Calculated properties

formula; space group; case; functional; result
MAX-phase V2GaC; -; iron atom occupying a gallium lattice site, site fraction 1/8; r2SCAN+rVV10; "density of states within about 0.4 eV of the Fermi level 0.529 states/eV per atom; spin polarisation near the Fermi level 1.41 %; net spin moment of the cell 2.25 μB; largest spin moment on one atom 3.036 μB"
Ta3AlC2; P63/mmc; Li substituting for Al, 1 in 8; DFT (r2SCAN); density of states within about 0.4 eV of the Fermi level 0.266 states/eV per atom
ScHfRhZn; F-43m; -; r2SCAN-L; density of states within about 0.4 eV of the Fermi level 0.669 states/eV per atom
MoNbAs3; C2/m; Ge substituting for As (next to 3 Mo and 1 Nb), 1 in 18; DFT (r2SCAN); density of states within about 0.4 eV of the Fermi level 0.445 states/eV per atom
NiAs-type TiS; -; ruthenium atom occupying a titanium lattice site, site fraction 1/18; DFT-PBEsol; density of states within about 0.4 eV of the Fermi level 0.611 states/eV per atom
LaNi4Zn8; C2/m; copper atom occupying a zinc lattice site (10-fold site), site fraction 1/16; hybrid DFT (HSE06); density of states within about 0.4 eV of the Fermi level 0.426 states/eV per atom
Ca2BiO4; Fd-3m; neutral Bi vacancy, 56-atom cell; PBEsol+D3(BJ); density of states within about 0.4 eV of the Fermi level 0.246 states/eV per atom
HfGe2; P3212; Zr substituting for Hf, 1 in 9; DFT-PBEsol; density of states within about 0.4 eV of the Fermi level 0.369 states/eV per atom